Calculations on Si_C (site 1 of 2) in rhombohedral Ti₈C₄NO₃ (R3̄m, #166) (Si doping level: 6.25%) with SCAN+rVV10 yield a DOS within ~0.4 eV of EF of 0.377 states/eV per atom.